{"compound": "K₃NpO₄(O₂)", "space_group": "No. 14", "system": "for T = 300 K", "method": "r2SCAN", "cubic forces at classical thermal displacements percent of harmonic": 18, "four phonon percent of heat carrying phonons scattering": 18, "tunnelling percent of conductivity": 20}
{"compound": "Ag2MgF8", "space_group": "P21/c", "system": "at 300 K", "method": "r2SCAN", "cubic forces at classical thermal displacements percent of harmonic": 19, "four phonon percent of heat carrying phonons scattering": 16, "tunnelling percent of conductivity": 16}
{"compound": "fluorite-type BaF₂", "system": "for T = 300 K", "method": "r2SCAN", "cubic forces at classical thermal displacements percent of harmonic": 23, "four phonon percent of heat carrying phonons scattering": 9, "tunnelling percent of conductivity": 1}
{"compound": "MnSc2HfS6", "space_group": "R3", "system": "at 300 K", "method": "r2SCAN", "cubic forces at classical thermal displacements percent of harmonic": 19, "four phonon percent of heat carrying phonons scattering": 6, "tunnelling percent of conductivity": 11}
{"compound": "Ga₂GeO₅", "space_group": "No. 63", "system": "for T = 300 K", "method": "r2SCAN", "cubic forces at classical thermal displacements percent of harmonic": 13, "four phonon percent of heat carrying phonons scattering": 20, "tunnelling percent of conductivity": 18}
{"compound": "Ga₂Se₂S", "space_group": "No. 109", "system": "for T = 300 K", "method": "r²SCAN+rVV10", "cubic forces at classical thermal displacements percent of harmonic": 18, "four phonon percent of heat carrying phonons scattering": 29, "tunnelling percent of conductivity": 5}
{"compound": "GeSi₂S₆", "space_group": "No. 15", "system": "for T = 300 K", "method": "r2SCAN", "cubic forces at classical thermal displacements percent of harmonic": 16, "four phonon percent of heat carrying phonons scattering": 18, "tunnelling percent of conductivity": 7}
{"compound": "Mn₄Ta₂O₉", "space_group": "No. 165", "system": "for T = 300 K", "method": "r²SCAN+U", "cubic forces at classical thermal displacements percent of harmonic": 17, "four phonon percent of heat carrying phonons scattering": 7, "tunnelling percent of conductivity": 13}
{"compound": "Ca₂Ga₂O₂Se₃", "space_group": "No. 164", "system": "for T = 600 K", "method": "r²SCAN+rVV10", "cubic forces at classical thermal displacements percent of harmonic": 27, "four phonon percent of heat carrying phonons scattering": 11, "tunnelling percent of conductivity": 5}
{"compound": "MgBeSe₂", "space_group": "No. 8", "system": "for T = 600 K", "method": "r2SCAN", "cubic forces at classical thermal displacements percent of harmonic": 27, "four phonon percent of heat carrying phonons scattering": 16, "tunnelling percent of conductivity": 2}
{"compound": "Y2TeSe2", "space_group": "Immm", "system": "at 300 K", "method": "r²SCAN+rVV10", "cubic forces at classical thermal displacements percent of harmonic": 18, "four phonon percent of heat carrying phonons scattering": 19, "tunnelling percent of conductivity": 2}
{"compound": "Co₂GeS₄", "space_group": "No. 227", "system": "for T = 600 K", "method": "r2SCAN", "cubic forces at classical thermal displacements percent of harmonic": 29, "four phonon percent of heat carrying phonons scattering": 7, "tunnelling percent of conductivity": 19}
{"compound": "AgMn₃O₈", "space_group": "No. 12", "system": "for T = 300 K", "method": "r²SCAN+U", "cubic forces at classical thermal displacements percent of harmonic": 18, "four phonon percent of heat carrying phonons scattering": 12, "tunnelling percent of conductivity": 8}
{"compound": "Zn2TeS", "space_group": "P-4m2", "system": "at 300 K", "method": "r2SCAN", "cubic forces at classical thermal displacements percent of harmonic": 21, "four phonon percent of heat carrying phonons scattering": 18, "tunnelling percent of conductivity": 1}
{"compound": "SrMg(SO₄)₂", "space_group": "No. 148", "system": "for T = 300 K", "method": "r2SCAN", "cubic forces at classical thermal displacements percent of harmonic": 12, "four phonon percent of heat carrying phonons scattering": 18, "tunnelling percent of conductivity": 15}
{"compound": "Ti₃GaC₂", "space_group": "No. 194", "system": "for T = 600 K", "method": "r2SCAN", "cubic forces at classical thermal displacements percent of harmonic": 17, "four phonon percent of heat carrying phonons scattering": 7, "tunnelling percent of conductivity": 2}